Calculated properties

[HISS] RbKMoCl4Br2 (C2), +1.2% uniaxial strain along [001]: computed band gap = 2.18 eV
[r2SCAN+rVV10] Zr7W6O30 (P3): energy of formation = -2.89 eV/atom
[LDA] Ti2Co (I4/mmm, tetragonal), under uniaxial strain of +1.2% in the [110] direction: net moment = 0.00 μB/atom
[AM05] BaCaCdP2 (Cmc21): mean electron mass = 0.36 m_e
[r²SCAN] NdIr2Cd (Pmma, orthorhombic): density of states within about 0.2 eV of the Fermi level = 0.830 states/eV per atom
[SevenNet-l3i5 (machine-learned potential)] MoPt3Si2 (P4/mmm) (remark: without LO-TO splitting): top optical phonon = 374 cm-1
[r²SCAN] BaAg2C2O6 (P-3), on the lattice of PbAg2C2O6: mean electron mass = 0.69 m_e
[PET-MAD-S 1.6 (machine-learned potential)] Cd3SnSe2Te2 (R3m, rhombohedral): volume = 26.5 Å³/atom
[SevenNet-l3i5 (machine-learned potential)] WBi2 (I4/mcm, tetragonal) (remark: doubtful: it relaxed to a cell whose proportions differ from the given one's by over 8%): volume = 24.9 Å³/atom
[rev-vdW-DF2] In2ZrCl6 (P-3m1): energy of formation = -1.59 eV/atom
[EAM (force field)] PtTi7 (Fm-3m): lowest optical phonon at the zone centre (negative if imaginary) = 72.24 cm⁻¹
[HSE06] TaAl (Pm-3m, cubic) (remark: doubtful): mean Fermi velocity = 5.275 10⁵ m/s
[rev-vdW-DF2] Fe2Au3Ge (P63/mmc) (remark: doubtful: it includes the strain energy of another functional's geometry): energy of formation = 0.44 eV/atom
[PBEsol] In3Al2P5 (R3m) (remark: doubtful): mean electron mass = 0.37 m_e
[HSE06] Hf3ZrSe7Te (P3m1) (remark: doubtful: it includes the strain energy of another functional's geometry): energy of formation = -1.48 eV/atom
[PBEsol] W2MoAl7Co (Cm, monoclinic): bulk modulus = 164 GPa
[LDA] Ga4AsBi3 (P-43m): volume = 28.3 Å³/atom
[r²SCAN] Li3Sn (Fm-3m): density of states within about 0.2 eV of the Fermi level = 0.322 states/eV per atom, mean Fermi velocity = 8.323 10⁵ m/s
[PBEsol] K2Au2ZrTe4 (C2): density = 6.279 g/cm³, mean distance to the nearest neighbour = 2.887 Å, lattice constant a = 12.26 Å, lattice constant b = 12.51 Å, lattice constant c = 8.005 Å, β of the conventional cell = 112.4 °
[PET-OMat-S+D3(BJ) (machine-learned potential)] half-Heusler YNiBi, -2% isotropic strain within the (001) plane: volume = 21.2 Å³/atom
[HSE06] Al2SSe2 (I4_1md, tetragonal), P = 2 GPa: change in volume = -6.120 %
[r²SCAN] CoPt (Amm2, orthorhombic): energy of formation = -0.10 eV/atom; vs experiment: CoPt (P4/mmm): formation enthalpy -26.8 kJ/mol (ordered)
[PET-MAD-S 1.6+D3(BJ) (machine-learned potential)] C10H8I2N2Pt (C2/c, monoclinic), P = 6 GPa (remark: without LO-TO splitting): top optical phonon = 3240 cm-1
[r2SCAN+rVV10] Ta4Al23 (P6_3/mmc, hexagonal): volume = 17.0 Å³/atom
[MS2] CClSb (I4mm, tetragonal), P = 1.5 GPa: computed band gap = 1.85 eV
[PET-OMAD-S (machine-learned potential)] Ba2Ag4InSn3 (P-4m2, tetragonal): energy of formation = -0.40 eV/atom
[PBEsol] LaCuGe (P-6m2), -0.75% biaxial strain in the (0001) plane: density of states within about 0.2 eV of the Fermi level = 0.681 states/eV per atom, mean Fermi velocity = 2.683 10⁵ m/s, energy relative to the unstrained cell = 1.593 meV/atom, mean in-plane stress, positive in tension = -1.448 GPa
[r²SCAN] perovskite potassium trifluoronickelate (Pm-3m, cubic), +0.75% isotropic strain within the (001) plane: density = 3.991 g/cm³, mean distance to the nearest neighbour = 2.166 Å, shortest distance from K to its first shell of neighbours = 2.829 Å, longest distance from K to its first shell of neighbours = 2.845 Å, strain normal to the (001) plane = -0.411 %; vs experiment: unstrained KNiF3 (cubic perovskite, Pm-3m): density 3.986 g/cm³ (298 K, X-ray density)
[PET-OMat-S (machine-learned potential)] Ti2Ni4ZnAl (P-3m1, trigonal), under uniaxial strain of -3.6% in the [1-100] direction: energy relative to the unstrained cell = 9.568 meV/atom, uniaxial stress, positive in tension = -6.573 GPa
[r²SCAN] TlTaF8 (Amm2, orthorhombic): energy of formation = -2.82 eV/atom
[r²SCAN] RhCo3Ag3Cu (P-4m2, tetragonal), -1.5% isotropic strain within the (110) plane: net moment = 0.83 μB/atom
[HSE06] TiAuAl (P6_3/mmc, hexagonal), -0.75% isotropic strain within the (10-10) plane: volume = 16.1 Å³/atom